Calculated properties

## orthorhombic Cu₄Cd₂HfSnS₈ (Amm2, no. 38)
vdW-DF results
remark: doubtful: it includes the strain energy of another functional's geometry
energy of mixing from Cu2CdSnS4 and Cu2CdHfS4 in the I-42m structure: 0.629 meV/atom

## Ta2Pd4Au3 (C2/m)
DFT-PBEsol results
energy of formation: -0.37 eV per atom

## Ru3Co (P63/mmc)
SevenNet-l3i5 (machine-learned potential) results
energy of formation: 0.06 eV per atom

## tetragonal Ba₃Ni₂O₆ (I4/mmm, no. 139)
PBEsol+DMFT results
largest lasting moment of a d shell in the paramagnet: 0.921 μB
largest instantaneous moment of a d shell: 1.472 μB

## trigonal TaSnS₃Se (P3m1, no. 156), substitutional Pb impurity at the Sn site, 1/4 substitution
r2SCAN+D3(BJ) results
lattice constant a: 3.566 Å
lattice constant c: 11.99 Å
mean distance from the doped site to its 6 nearest neighbours: 2.632 Å
change in volume per atom: 1.043 %

## orthorhombic K₃NbO₂S₂ (Fmm2, no. 42), (110) slab, film thickness 13.7 Å
HISS results
computed band gap: 4.31 eV

## tetragonal HfTa₂Ge₂ (P4/mbm, no. 127)
DFT-HSE06 results
volume: 17.1 Å³ per atom

## trigonal Nb₂W₂CN₃ (P3m1, no. 156)
AM05 results
remark: doubtful: it includes the strain energy of another functional's geometry
energy of formation: -0.72 eV per atom

## monoclinic Mo₃Si₄Ge₂ (C2, no. 5)
DFT-PBEsol results
reflectance at 589 nm: 51.03 %
refractive index at 589 nm: 4.640
extinction coefficient at 589 nm: 2.468
refractive index at 193 nm: 2.115
extinction coefficient at 193 nm: 3.523

## orthorhombic CrIr₅ (Amm2, no. 38), (110) slab, film thickness 3.4 Å
DFT-PBEsol results
density of states within about 0.2 eV of the Fermi level: 1.292 states/eV per atom
spin polarisation near the Fermi level: 7.05 %
largest spin moment on one atom: 2.044 μB

## A15 Nb₃Sn (Pm3̄n, no. 223), substitutional Ge impurity at the Sn site, 1/8 substitution
DFT-r2SCAN results
density of states within about 0.4 eV of the Fermi level: 1.073 states/eV per atom

## Pb3S2Te (C2/c)
DFT-PBEsol results
bulk modulus: 51 GPa

## tetragonal Zr₃Fe₂Rh (P4/mmm, no. 123), neutral vacancy on the Rh sublattice, supercell size: 24 atoms
DFT-r2SCAN results
density of states within about 0.4 eV of the Fermi level: 0.759 states/eV per atom
spin polarisation near the Fermi level: -8.16 %
net spin moment of the cell: 5.283 μB
largest spin moment on one atom: 1.758 μB

## orthorhombic BaCu₂Ga₅ (Immm, no. 71), substitutional Co impurity at the Cu site, 1/8 substitution
DFT-r2SCAN results
lattice constant a: 4.155 Å
lattice constant b: 7.093 Å
lattice constant c: 10.11 Å
mean distance from the doped site to its 7 nearest neighbours: 2.439 Å
change in volume per atom: -0.484 %

## W3MoSeTe7 (P3m1), neutral Se-on-W antisite (site 1 of 3), 36-atom cell
DFT-HSE06 results
computed gap between filled and empty levels: 0.000 eV

## monoclinic Ti₂PdSi₂ (C2/m, no. 12), neutral Pd on the Ti site (site 1 of 2), supercell size: 30 atoms
DFT-r2SCAN results
density of states within about 0.4 eV of the Fermi level: 0.534 states/eV per atom

## tetragonal CaNi₂SiAs (I4mm, no. 107), (100) slab, film thickness 7.9 Å
DFT-HSE06 results
density of states within about 0.2 eV of the Fermi level: 0.389 states/eV per atom

## triclinic CoSi₃₁ (P1, no. 1), pair in the middle configuration
r2SCAN+rVV10 results
remark: doubtful: it includes the strain energy of another functional's geometry
interaction energy of the pair (negative for attraction): 0.259 eV

## orthorhombic HfW₂MoSi₈ (Fmmm, no. 69), substitutional As impurity at the Si site (next to 1 Mo, 5 Si and 4 W), 1/16 substitution
DFT-r2SCAN results
lattice constant a: 6.510 Å
lattice constant b: 6.489 Å
lattice constant c: 15.99 Å
mean distance from the doped site to its 10 nearest neighbours: 2.684 Å
change in volume per atom: 0.793 %

## AgCu2PSe4 (I-42m), (100) surface, 11.4 Å film
DFT-r2SCAN results
mean distance to the nearest neighbour: 2.302 Å
distance between the film's outermost nuclei: 11.50 Å
shortest distance between two atoms: 2.167 Å

## tetragonal Mg₂ZnCdS₃Se (P4/mmm, no. 123)
HSEsol results
density of states within about 0.4 eV of the Fermi level: 0.029 states/eV per atom

## tetragonal HfCoPt₂ (I4/mmm, no. 139), (100) slab, film thickness 7.8 Å
DFT-HSE06 results
work function: 4.49 eV

## monoclinic HfTiS₂Se₂ (C2/m, no. 12), neutral Ti on the Hf site, 36-atom host supercell, chemical potentials taken from the elemental phases
optB88-vdW results
remark: doubtful: it includes the strain energy of another functional's geometry
defect formation energy: 0.86 eV

## Co2AuCuSn4 (P-3m1), (11-20) surface, 10.1 Å film
DFT-HSE06 results
work function: 4.57 eV

## monoclinic Ba₂CuAuAs₂ (C2/m, no. 12)
MACE-MPA-0 (machine-learned potential) results
energy of formation: -0.84 eV per atom

## orthorhombic CoNi₅ (Cmmm, no. 65)
DFT-r2SCAN results
volume: 10.6 Å³ per atom

## monoclinic Te₄O₄Se₃S (Cm, no. 8)
HSE06+D3 results
mean distance from Se to its 2 nearest neighbours: 2.609 Å
mean distance from S to its 2 nearest neighbours: 2.474 Å

## tetragonal Ni₃GeSe₄ (I4̄2m, no. 121), (100) slab, film thickness 10.7 Å
DFT-HSE06 results
work function: 4.99 eV

## tetragonal Sc₂PdAu (P4/mmm, no. 123), (110) slab, film thickness 7.0 Å
DFT-PBEsol results
work function: 3.52 eV

## cubic UAgCu₄ (F4̄3m, no. 216)
DFT-HSE06 results
remark: not the ground state
largest spin moment on one atom: 2.019 μB

## orthorhombic CaNiSi₂ (Cmcm, no. 63)
mBEEF results
density of states within about 0.2 eV of the Fermi level: 0.383 states/eV per atom

## hexagonal ZrCuSn (P6̄m2, no. 187), substitutional Pb impurity at the Sn site, 1/12 substitution
DFT-PBEsol results
substitution energy: 0.93 eV